tetragonal SrHfO3 (I4/mcm), (100) surface, 11.4 Å film by r2SCAN -> ionization potential 6.30 eV
K3NbO8 (I-42m), neutral V_K defect (12-fold site), 24-atom simulation cell by PBEsol -> net spin moment of the cell 1 μB, largest spin moment on one atom 0.080 μB